Computed values

Q: What does r2SCAN meta-GGA give for a Zn atom (with a share of the trapped electrons; neighbours O at 2.01, 2.01 and 2.22 Å; nearest metal Ga at 2.48 Å; 3.75 Å from the defect) at interstitial H (charge -1; as a hydroxyl; nearest metals Ga at 2.4 Å, Ga at 2.5 Å, Zn at 2.8 Å, Ga at 2.9 Å and Ga at 3.1 Å) in glassy InGaZnO₄ (remark: such values missed their lab check; a learned potential made the glass; metals trap two of the electrons, and in HSE06 such forms are almost never as stable as charge +1)?
A: The ⁶⁷Zn quadrupolar coupling constant C_Q is 27.1 MHz and the asymmetry parameter of the nuclear quadrupole interaction is 0.68.